PBE run on SnHfSi₂O₈ (space group Cmmm, No. 65) finished: volume per atom = 10.3 Å3/atom
CHGNet 0.3.0 (machine-learned potential) run on Mn₂SeSO₈ (space group Amm2, No. 38), ε_biax = +2% in the (001) plane finished: volume per atom = 13.6 Å3/atom
LDA run on ScTaPd6 (space group P4/mmm), +4.5% uniaxial strain along [001], other dimensions held finished: theoretical band gap = 0.00 eV
RPBE run on Mn₂GaAl (space group Pmmm, No. 47), spins antiparallel between neighbouring (010) planes finished: volume per atom = 13.9 Å3/atom
PBE run on anti-CdCl2-type Cs₂O, at a pressure of 4 GPa finished: hole eff. mass (directional harmonic avg.) = 1.331 m₀
PBEsol run on TiSnSi₂O₈ (space group Immm, No. 71) finished: D_calc = 5.089 g/cc, mean nearest-neighbour distance = 1.833 Å, a-axis length = 5.723 Å, cell length b = 6.280 Å, c lattice constant = 6.369 Å, average nearest-neighbor distance at the 6-coordinate Ti site = 1.953 Å
PBEsol run on half-Heusler ErNiSb, -2.25% biaxial (001) strain at constant perpendicular cell length finished: magnetic moment per atom = 0.95 μ_B/atom
PBEsol run on Mo₅B₆ (space group Cmmm, No. 65), ε_biax = +1% in the (010) plane finished: D(E) averaged from about 0.4 eV below to about 0.4 eV above EF = 0.411 states/eV per atom, E_strained − E_unstrained = 3.716 meV per atom, direction-averaged in-plane stress σip (positive for tension) = 5.945 GPa
vdW-DF2 run on Cd₂SeTe (space group R3m, No. 160), ε_biax = -1.5% in the (0001) plane finished: volume per atom = 35.7 Å3/atom
r2SCAN run on CrF₂ (space group P2₁/c, No. 14), +0.75% uniaxial strain parallel to [100] finished: magnetic moment per atom = 1.33 μ_B/atom
PBE run on Pb₃HfTi₂O₉ (space group Cmm2, No. 35) (remark: doubtful: it includes the strain energy of another functional's geometry) finished: formation energy per atom = -2.38 eV/atom
PBE run on Mg₂Cd₃SeTe₄ (space group Cm, No. 8), -1.5% uniaxial strain parallel to [010] finished: a-axis length = 23.87 Å, cell length b = 4.522 Å, c lattice constant = 6.510 Å, D_calc = 4.791 g/cc, mean nearest-neighbour distance = 2.757 Å, minimum first-shell distance around Cd = 2.711 Å
r2SCAN run on Ga₂PSb (space group P3m1, No. 156) finished: formation energy per atom = -0.27 eV/atom
LDA run on AuInO₂ (space group P6₃/mmc, No. 194), +2.4% uniaxial strain parallel to [112̄0] (remark: doubtful) finished: D(E) averaged from about 0.2 eV below to about 0.2 eV above EF = 0.062 states/eV per atom
LDA run on WCo₃PtNi₃ (space group P4̄m2, No. 115) (remark: doubtful: it includes the strain energy of another functional's geometry) finished: formation energy per atom = -0.06 eV/atom
optB88-vdW run on W₂MoGeSi₅ (space group Cm, No. 8), uniaxially strained by +3% along [001], zero transverse strain finished: theoretical band gap = 0.00 eV